Calculated properties

p(2×1)-O/Mo(110) (0.5 ML, threefold hollow), surface Mo atom (bonded to 2 O and 10 Mo, and to Cl of the adsorbate; 1.1 Å below the adsorbate-free surface's top heavy atom; one of 2 alike) beside reacted TaCl5 (split into Cl4Ta (on Mo and O) and Cl (on Mo)), at a coverage of 0.89/nm² / PBEsol ΔSCF on r²SCAN+rVV10 geometries (remark: its lab check passed, but had no case like this; other products may be lower) / core-level Mo 3d5/2 binding energy (from the Fermi level, calibrated to one measured line): 228.23 eV / core-level Mo 3d5/2 binding-energy shift (relative to the substrate's own line): 0.34 eV